DFT results

Compound & System & Theory & Remark & Surface stress f along the 7.14 Å cell axis (f > 0 for tension) [N/m] & Surface stress perpendicular to the 7.14 Å cell edge (tensile positive) [N/m] & Shear surface stress along the 7.14 Å cell edge (absolute value) [N/m] \\
\hline
free-standing Hf$_{0.5}$Zr$_{0.5}$O$_{2}$ slab (parent phase: polar orthorhombic Pca21, orientation: (111), cation layers: 5) & polar along c, Hf and Zr ordered in alternate layers, positive face with 1 adsorbed H$_{2}$O minus 1 H⁺, negative face with 1 adsorbed H$_{2}$O plus 1 H⁺, all per 45 Å² & r2SCAN+rVV10 & not checked against measurements & 4.42 & 2.57 & 0.15 \\